{"formula": "gaseous Mo(CO)4(N2)", "case": "name: tetracarbonyl(dinitrogen)molybdenum", "xc": "ωB97M-V//ωB97X-D3(BJ)", "E(cation, optimized) − E(cation, neutral geometry) [eV]": -0.30, "energy of the optimised anion relative to the vertically formed anion [eV]": -0.13}
{"formula": "clean Mo(110)", "case": "surface Mo atom (bonded to 10 Mo, and to In of the adsorbate; level with the adsorbate-free surface's top heavy atom; one of 3 alike) beside intact adsorbed InMe3, at a coverage of 0.89/nm²", "xc": "r2SCAN on r2SCAN+rVV10 geometries", "remark": "partly dissociated, with a bond stretched by over 18%; at best metastable, as a reacted form is lower", "Mo Bader charge (ground state) [e]": -0.02, "final-state partial charge on Mo from Bader analysis, including the charge of the core hole [e]": -0.46}
{"formula": "AlN", "sg": "P63mc", "case": "ordered alloy with Sc on 1 of 6 Al sites, wurtzite structure, neutral Al5ScN6 cell of symmetry P31m, in shear on (10-10) along [-12-10], other stresses relaxed", "xc": "r2SCAN", "elastic strain energy per atom at a shear strain of 21% [meV per atom]": 131.0, "elastic strain energy per atom at a shear strain of 22.3% [meV per atom]": 144.5, "elastic strain energy per atom at a shear strain of 24.5% [meV per atom]": 166.3, "elastic strain energy per atom at a shear strain of 28% [meV per atom]": 200.0}
{"formula": "amorphous hydrogenated silicon carbide (a-SiC:H) containing 42 at.% hydrogen (Si40C44H60 model)", "case": "one CO2 molecule, most stable site in a single supercell, center 2.15 Å from the nearest unperturbed host atom, shortest guest–host distance d(O–H) = 2.11 Å, static", "xc": "r2SCAN+rVV10", "remark": "the glass is a bond-switching model; for the intact gas, which may also react with the glass", "net Bader charge on the molecule [e]": -0.07, "maximum bond length in the molecule [Å]": 1.170, "displacement of the most displaced atom of the amorphous host [Å]": 0.40, "strain energy of the glass network [eV]": 0.15}
{"formula": "gas-phase ion-pair dissociation e⁻ + Sn(GeH3)Cl3 → Sn(GeH3)Cl2⁺ + Cl⁻ + e⁻", "xc": "ωB97M-V//ωB97X-D3(BJ)", "remark": "not checked against measurements", "reaction threshold energy from thermochemistry at 0 K [eV]": 7.62}
{"formula": "clean Si(001)-(2×1) surface", "case": "gain peak (mostly the Si-H stretch of SiH bonded to three Si) in the infrared difference spectrum (after less before, reacting groups only, field normal to the surface, 20 cm-1 line width) of the step BH3(g) → BH2* + H* (at the two atoms of one dimer (bare Si and bare Si)), A_cell = 2.4 nm²", "xc": "r2SCAN+rVV10", "remark": "the product may have lower forms", "harmonic vibrational wavenumber ν̃ [cm-1]": 2131}
{"formula": "gas-phase reaction Ru(Me-amd)2(CO)2 → Ru(Me-amd)2(CO) + CO", "case": "Me-amd: N,N'-dimethylacetamidinate", "xc": "a collision-limit estimate on ωB97M(2)//PBE0-D3(BJ) with Lindemann falloff", "remark": "not checked against measurements", "lg(k_upper / s⁻¹) at 300 °C, 100 Pa of N2": 2.5}
{"formula": "amorphous HfO2 bearing 6.7 OH groups per square nanometer", "case": "S atom (bonded to H and C, and to Hf of the surface) of intact adsorbed MeSH, at a coverage of 0.84/nm²", "xc": "PBEsol ΔSCF on r2SCAN+rVV10 geometries", "remark": "not checked against measurements; one small patch, and a learned potential made the glass", "core-level S 2p3/2 binding-energy shift (relative to S bonded to H and C in gaseous MeSH) [eV]": -1.11}
{"formula": "α-Al2O3", "sg": "R-3c", "case": "Si on Al's site next to a vacancy of Al, charge 0, spin 1, about C1 symmetry, nucleus: Al with 6 O at 1.82 to 1.99 Å, 1.94 Å from the atom with the most spin", "xc": "HSE06", "remark": "the isotropic part lacks core polarization", "smallest-magnitude principal value of the ²⁷Al hyperfine tensor [MHz]": -10.1, "intermediate-magnitude principal value of the ²⁷Al hyperfine tensor [MHz]": -12.0, "largest-magnitude principal value of the ²⁷Al hyperfine tensor [MHz]": -12.0}
{"formula": "freestanding ZrO2 membrane with (011) faces and 8 cation layers, derived from the polar oIII polymorph (Pca2_1)", "case": "[001] polar axis, 1 N per 38 Å² cell replacing O on the positive side, each paired with one H⁺ added to the negative side", "xc": "r2SCAN+rVV10", "remark": "not checked against measurements", "average bond distance in metal layer 1 counting from the positively polarised surface [Å]": 2.091, "average bond distance in metal layer 2 counting from the positively polarised surface [Å]": 2.164, "average bond distance in metal layer 3 counting from the positively polarised surface [Å]": 2.155, "average bond distance in metal layer 4 counting from the positively polarised surface [Å]": 2.146, "average bond distance in metal layer 5 counting from the positively polarised surface [Å]": 2.147, "average bond distance in metal layer 6 counting from the positively polarised surface [Å]": 2.145}
{"formula": "nitrogen-on-oxygen substitutional defect in InGaZnO4 (amorphous, low density, 5.53 g/cm³)", "case": "at an O site with original In–O bond lengths of 2.13, 2.16, 2.22 and 2.34 Å", "xc": "HSE06", "remark": "a learned potential made the glass; not checked against measurements, and a related check on crystals missed; a single hole may be bound too weakly; one site in one model", "correlation energy U [eV]": -0.10}
{"formula": "wurtzite AlN containing 4.17 at.% indium relative to total cations", "case": "no applied stress, one quasirandom Al46In2N48 supercell, lowest-energy route found for polarity inversion of 48 f.u., path unconstrained", "xc": "r2SCAN+rVV10", "remark": "not checked against measurements", "barrier height for polarization switching [meV per formula unit]": 89.5}
{"formula": "Cl_O defect in amorphous Ga2O3", "case": "O site, host d(O–Ga) = 1.86, 1.94, 2.05, 2.08 Å, EF = E_CBM, μ = ½E(Cl2) and ½E(O2)", "xc": "DD-PBE0", "remark": "a learned potential made the glass; not checked against measurements; one site in one model; includes a lasting rearrangement of the glass; a lower form of another sort isn't counted", "ΔEf (charge +1) [eV]": 3.73}
{"formula": "the gas-phase ion-pair formation e⁻ + GeCl4(NH3) → GeCl4⁻ + NH3⁺ + e⁻", "xc": "PBE0-D3(BJ)//ωB97X-D3(BJ)", "remark": "not checked against measurements", "reaction threshold energy from thermochemistry at 0 K [eV]": 8.20}
{"formula": "vapor-phase conversion of RhCl(CO)2 and SiH(CH3)3 into RhH(CO)2 and SiCl(CH3)3 by exchange of ligands", "xc": "ωB97M-V//ωB97X-D3(BJ)", "remark": "not checked against measurements", "ΔHTS (298 K, singlet, step 1 of 2, vs. separated reactants) [kJ/mol]": -98.8}
{"formula": "gas-phase dissociative ionization e⁻ + AlMeF2 → AlF2⁺ + CH3 + 2 e⁻", "xc": "ωB97M-V//ωB97X-D3(BJ)", "remark": "not checked against measurements", "reaction threshold energy from thermochemistry at 0 K [eV]": 12.30}
{"formula": "wurtzite GaN containing 25 at.% scandium relative to total cations", "case": "film orientation (0001), biaxial strain -2%, one Ga36Sc12N48 SQS, switching path: uniform, via layered hexagonal", "xc": "PBEsol", "remark": "the same calculation in r2SCAN+rVV10 missed its lab check; real films switch at far lower fields", "intrinsic coercive field from max. dE/dP along the path, forward switching [MV/cm]": 36.2, "intrinsic switching field from the maximum slope of the energy path, backward [MV/cm]": 37.0}
{"formula": "Sc(MeCp)3 adsorbed on α-cristobalite SiO2(101) with 4.9 single silanols per nm²", "case": "molecular adsorbate, areal density 0.61 nm⁻²", "xc": "r2SCAN+rVV10", "remark": "partly dissociated, with a bond stretched by over 18%", "net Bader charge of the adsorbate [e]": 0.06, "E_vac(after adsorption) − E_vac(before adsorption) [eV]": -0.05}
{"formula": "nitrogen incorporated in place of oxygen in an amorphous In-Ga-O network (In-to-Ga ratio of 3 to 1)", "case": "on a fourfold-coordinated O site with Ga (1.84, 1.98 Å) and In (2.24, 2.43 Å) neighbors in the defect-free host", "xc": "r2SCAN", "remark": "a learned potential made the glass; not checked against measurements, and a related check on crystals missed; a single hole may be bound too weakly; one site in one model", "Ec − ε(0/+) [eV]": 0.04, "Ec − ε(-/0) [eV]": 0.29, "ε(0/+) − Ev [eV]": 1.23, "ε(-/0) − Ev [eV]": 0.98}
{"formula": "the aqueous cleavage of the Ge-O bond of Ge(OH)3-OSi(OH)3 (a cluster model of SiGe's oxide) by acid hydrolysis with H3O⁺", "case": "3 further explicit waters, etchant at 1 mol/L, associative path", "xc": "LC-ωPBE-D3(BJ)/SMD//B3LYP-D4", "remark": "this method missed its lab check; the change with temperature is unreliable; probably too high, as the hydronium must stay beside the bond", "decadic logarithm of the Eyring–Polanyi rate per bond in s⁻¹ at 80 °C with etchant at 1 mol dm⁻³": 0.4, "decadic logarithm of the Eyring–Polanyi rate per bond in s⁻¹ at 160 °C with etchant at 1 mol dm⁻³": 0.5}
{"formula": "amorphous In-Ga-Zn oxide (In:Ga:Zn = 4:1:1)", "case": "O atom (bonded to 3 In; 3.69 Å from the defect) at an O vacancy holding one H (charge -1; as H on metal; the missing O was bonded to 3 In and 1 Ga; nearest metals In at 1.6 Å, In at 1.7 Å, In at 2.5 Å, In at 3.3 Å and In at 3.4 Å)", "xc": "r2SCAN", "remark": "not checked against measurements; a learned potential made the glass; it may ionize in a larger cell; metals trap two of the electrons, and in HSE06 such forms are almost never as stable as charge +1; without the cell's charged background, about 0.2 eV higher per unit of positive charge; with the core hole its sign may differ", "initial-state O 1s core-level shift (CLS) from the mean O binding energy in the defect-free film [eV]": -0.65, "O 1s binding energy shift in the initial-state approximation, relative to the same atom without the defect [eV]": -0.22}
{"formula": "pair of neutral S and Ga atoms in vacuum", "case": "state: lowest found, energy reference: free atoms", "xc": "scalar-relativistic PBE0", "remark": "not checked against measurements", "interatomic potential at 0.2 Å [eV]": 9365.7, "interatomic potential at 0.25 Å [eV]": 5835.1, "interatomic potential at 0.3 Å [eV]": 3771.9, "interatomic potential at 0.35 Å [eV]": 2537.6, "interatomic potential at 0.4 Å [eV]": 1780.5, "interatomic potential at 0.45 Å [eV]": 1298.1}
{"formula": "aqueous-phase Si–Cl hydrolysis of SiCl(OH)2-Cl by H2O", "case": "in neat water with 3 additional explicit waters, associative route", "xc": "LC-ωPBE-D3(BJ)/SMD//B3LYP-D4", "remark": "this method missed its lab check", "Gibbs free energy of association of the separated reactants into the reactant complex at 25 °C [kJ/mol]": 6.3, "relative Gibbs energy of TS1 (Si-O formation, 25 °C, separated reactants taken as zero) [kJ/mol]": 40.3, "G(adduct intermediate) − G(separated reactants) at 25 °C [kJ/mol]": 21.2, "Gibbs energy ΔG of the post-reactive complex relative to the reactants at infinite separation (25 °C) [kJ/mol]": -23.9}
{"formula": "Li2CuAs", "sg": "P63/mmc", "case": "r2SCAN lattice parameters and atomic positions", "xc": "r2SCAN + spin-orbit coupling", "ballistic conductance per unit area across the (0001) plane [×10¹⁵ S/m²]": 0.0538, "ballistic conductance per unit area across the (10-10) plane [×10¹⁵ S/m²]": 0.138, "ballistic conductance per unit area across the (11-20) plane [×10¹⁵ S/m²]": 0.138, "ballistic conductance per unit area across the (10-11) plane [×10¹⁵ S/m²]": 0.129}